{"compound": "CuAlGeSiP4", "space_group": "Pc", "method": "hybrid DFT (HSE06)", "calculated band gap [eV]": 0.99}
{"compound": "orthorhombic Nb", "space_group": "Pmma", "method": "DFT (r2SCAN)", "calculated band gap [eV]": 0.00, "experimental value": "Nb (Im-3m): band gap = 0 eV (a metal, no gap)"}
{"compound": "trigonal GeScTe₃", "space_group": "P3̄1m", "method": "r2SCAN+rVV10", "calculated band gap [eV]": 0.61}
{"compound": "rhombohedral Ir₂Mo₃O₁₂ (iridium molybdenum oxide)", "space_group": "R3̄c", "method": "hybrid DFT (HSE06)", "calculated band gap [eV]": 2.60}